Q: What does LDA give for tetragonal HgCd$_{2}$ (I4/mmm, no. 139)?
A: The DOS within ~0.2 eV of E$_{F}$ is 0.289 states/eV per atom and the mean Fermi velocity ⟨v$_{F}$⟩ is 12.85 10⁵ m/s.

Q: What does r2SCAN give for the (10$\bar{1}$0) surface of hexagonal PdZn$_{5}$ (P$\bar{6}$2m, no. 189) (12.2 Å thick layer)?
A: The DOS within ~0.2 eV of E$_{F}$ is 0.203 states/eV per atom.

Q: What does r2SCAN-L give for SrMgZn (P-6m2)?
A: The DOS within ~0.2 eV of E$_{F}$ is 0.865 states/eV per atom and the mean Fermi velocity ⟨v$_{F}$⟩ is 5.199 10⁵ m/s.

Task: estimate the SCAN+rVV10 result for a (100) film of Mg4Pt2Ga3 (about 14 Å thick (on the ordered crystal's own axes), with In for the outermost Mg).
Answer: DOS within ~0.2 eV of E$_{F}$ 0.257 states/eV per atom

Q: What does BEEF-vdW give for Ba2Sr3Pd (Immm)?
A: The DOS within ~0.2 eV of E$_{F}$ is 0.974 states/eV per atom.

Task: estimate the r2SCAN+rVV10 result for the (100) surface of tetragonal TaB$_{2}$ (I4$_{1}$/amd, no. 141) (9.5 Å thick layer).
Answer: DOS within ~0.2 eV of E$_{F}$ 0.217 states/eV per atom

Task: estimate the PBEsol result for the (100) surface of Fe7Si (I4/mmm) (5.9 Å film).
Answer: DOS within ~0.2 eV of E$_{F}$ 1.000 states/eV per atom, spin polarization around the Fermi energy -22.97 % and maximum local spin moment 2.554 μB

Q: What does HSE06 give for the (10$\bar{1}$0) surface of hexagonal ScCu$_{3}$Ga$_{2}$ (P6$_{3}$/mmc, no. 194) (3.6 Å thick layer) (remark: doubtful)?
A: The DOS within ~0.2 eV of E$_{F}$ is 0.473 states/eV per atom.